## Ti2Mn4Al3 [P-3m1]
r²SCAN results
D_calc: 5.15 g/cm³
decomposition energy (negative if stable): 23 meV per atom
cohesive energy: 3.99 eV atom⁻¹
density of states at the Fermi level: 0.46 per eV per atom

## InGeO3 [P-31m]
r²SCAN+rVV10 results
D_calc: 5.40 g/cm³
decomposition energy (negative if stable): 118 meV per atom
cohesive energy: 4.73 eV atom⁻¹

## Heusler Co2TiAl [Fm-3m]
r²SCAN results
D_calc: 6.50 g/cm³
decomposition energy (negative if stable): -82 meV per atom
cohesive energy: 5.02 eV atom⁻¹
density of states at the Fermi level: 0.25 per eV per atom

## LaFeB [I4/mmm]
revTPSS results
D_calc: 6.38 g/cm³
density of states at the Fermi level: 0.82 per eV per atom

## SrCaCd2O4 [Cmmm]
r²SCAN results
D_calc: 6.11 g/cm³
decomposition energy (negative if stable): 29 meV per atom
cohesive energy: 4.32 eV atom⁻¹

## tantalum hemicarbide [P-31m]
r²SCAN results
D_calc: 15.01 g/cm³
decomposition energy (negative if stable): 61 meV per atom
cohesive energy: 8.48 eV atom⁻¹
density of states at the Fermi level: 0.32 per eV per atom
lab value: Ta2C (P-3m1): density 14.9 g/cm³ (X-ray density); Ta2C (hexagonal): cohesive energy 8.58 eV per atom (atomization energy from thermochemical data at 298 K)

## Hf2ZrN [Cmmm], spin-paired calculation
r²SCAN results
D_calc: 10.87 g/cm³
cohesive energy: 6.84 eV atom⁻¹
density of states at the Fermi level: 0.396 per eV per atom